Simulation summary

BaAgCuSb2 (barium silver copper antimonide) (space group #129), (100) facet, 9.4 Å film; HISS (remark: doubtful: it includes the strain energy of another functional's geometry); surface energy 0.68 J/m2
Zr3NiO (space group Cmcm); HSE; calculated band gap 0.00 eV
Sc-Cu-Ga compound Sc2CuGa2 (space group #12), Cu_Sc× (10-fold site), 30-atom cell, from the pure elements; LDA (remark: doubtful: it includes the strain energy of another functional's geometry); defect formation energy 2.05 eV
Co-Cu compound CoCu2 (space group #10), (001) facet, 12.3 Å film; r²SCAN; surface energy 1.92 J/m2
Nb-In compound Nb5In2 (space group #12); MACE-MPA-0 (machine-learned potential) (remark: without LO-TO splitting); top optical phonon 184 cm-1
Ir3NiSi2 (iridium nickel silicide) (space group #26), Ge_Si (next to 9 Ir and 1 Ni), 1 in 8; BEEF-vdW; density of states within about 0.4 eV of the Fermi level 0.621 states/eV per atom
BiSBr (space group #11), atomically thin sheet, 3 layers; LDA; ionization energy 6.87 eV
K2Mo3As3 (potassium molybdenum arsenide) (space group #187), P_As (site 1 of 2), 1 in 12; MACE-MPA-0 (machine-learned potential); substitution energy -0.24 eV
B19 VPt (space group Pmma), (001) surface, 9.5 Å film; r²SCAN; density of states within about 0.2 eV of the Fermi level 1.235 states/eV per atom
AuCu3-type Sn3U (111) surface, 7.9 Å film; r²SCAN+SOC (remark: not the ground state; doubtful); net moment 0.64 μB/atom
NbNaKOF5 (space group #129), Vac_Na×, 36-atom cell, from the pure elements; SevenNet-0 (machine-learned potential); defect formation energy 4.60 eV
Cd-Sc-Bi compound CdScBi (space group #129); r²SCAN; density of states within about 0.4 eV of the Fermi level 0.449 states/eV per atom